Simulation summary

crystal	space group	theory	remark	bulk modulus [GPa]
Sc2InGaO6	P-3m1	MACE-MPA-0 (machine-learned potential)	-	148
CsGeO₆I	No. 149	PBEsol+D3(BJ)	-	62
RbLiZnSe₂	No. 119	SevenNet-0 (machine-learned potential)	-	21
Zr₅TaIr₂	No. 115	SevenNet-l3i5 (machine-learned potential)	-	140
Ti₂NbAl₅	No. 25	PBEsol	-	124
Sc₃Ir₂Ag	No. 65	MACE-MPA-0 (machine-learned potential)	-	123
NaTlTeSe₄	No. 8	PBEsol	-	27
ordered In₀.₈Ga₀.₂As₀.₈Sb₀.₂	No. 160	PET-MAD-S 1.6 (machine-learned potential)	-	54
CmNi2	Fd-3m	r²SCAN	not the ground state	129
Mg₂ZnBN₃	No. 194	PET-OMat-S (machine-learned potential)	-	109
Co4Pd3Pt	I4/mmm	MACE-MPA-0 (machine-learned potential)	-	192
CdY₂Ag	No. 225	LDA	-	76
Zr4TaAl	Amm2	PET-MAD-S 1.6 (machine-learned potential)	-	97
TiTaNb₂N₄	No. 99	PBEsol	-	330
PbAu₂ZnGa	No. 156	PBEsol	-	69
NbWGe₂Si₂	No. 99	PET-OMAD-S (machine-learned potential)	-	172